Crystal & Case & Functional & Largest Br-Si-Cl angle [degrees] & Smallest Br-Si-I angle [degrees] & Largest Br-Si-I angle [degrees] & Cl-Si-I angle [degrees] \\
\hline
gaseous SiClBr2I⁺ & doublet, cation of: dibromochloroiodosilane & ωB97X-D3(BJ) & 116 & 83 & 113 & 112 \\